compound & case & theory & remark & lowest stable charge state [e] \\
\hline
h-boron nitride & antisite boron on the nitrogen sublattice & HSE06 & shallow levels aren't counted & -2 \\